DFT results

(11-20)-oriented rhombohedral In5P2AsSb2 surface (R3m), film thickness 8.7 Å / HSE03 / E_vac − E_VBM: 5.1 eV
HfWN2 (P-6m2), Cl substituting for N, 1 in 18 / DFT (PBE) / ΔE_sub: 5.3 eV